Computed values

Within r2SCAN, the (3-1-21) facet of Ti-Co compound Ti<sub>4</sub>Co<sub>3</sub> (space group R-3) is found to have a surface energy of 2.3 J/m2.
The (100) facet of silver zinc indium selenide AgZnInSe<sub>3</sub> (space group C222<sub>1</sub>) was studied in r2SCAN, where its surface energy equals 0.4 J/m2.
the (310) Ag<sub>2</sub>CdSiS<sub>4</sub> surface (space group Pna2<sub>1</sub>) was studied in r2SCAN (remark: perhaps lowered by a distortion), where its surface energy equals 0.3 J/m2.
Within r2SCAN, the (211) ordered ScIn<sub>0.5</sub>Al<sub>0.5</sub> surface (space group Fm-3m) is found to have a surface energy of 1.3 J/m2.
Within r2SCAN, the (101) surface of GaAl4Sb5 (space group I-4) is found to have a surface energy of 0.7 J/m2.
Within r2SCAN+rVV10, the (041) facet of cesium gold phosphide CsAuP (space group Cmce) is found to have a surface energy of 0.4 J/m2.
The (201) facet of Mg-Ag compound Mg<sub>2</sub>Ag<sub>5</sub> (space group C2/c) was studied in r2SCAN, where its surface energy equals 0.9 J/m2.
Within r2SCAN+rVV10, the (010) facet of P<sub>2</sub>S<sub>3</sub> (diphosphorus trisulfide) (space group P2<sub>1</sub>/c) is found to have a surface energy of 0.1 J/m2.
Within r2SCAN, the (11-1) Ag<sub>2</sub>MgSiTeSe<sub>3</sub> surface (space group Cm) (remark: perhaps lowered by a distortion) is found to have a surface energy of 0.3 J/m2.
The (110) facet of Mn-Fe compound Mn<sub>3</sub>Fe (space group Pmmm) was studied in r2SCAN+rVV10, where its surface energy equals 2.1 J/m2.
Within r2SCAN, the (11-22) Ti<sub>10</sub>Ge<sub>3</sub>As<sub>3</sub> surface (space group P-62m) is found to have a surface energy of 1.7 J/m2.
The (100) facet of Sc-Zn compound Sc<sub>4</sub>Zn (space group C2/m) was studied in PBEsol, where its surface energy equals 1.3 J/m2.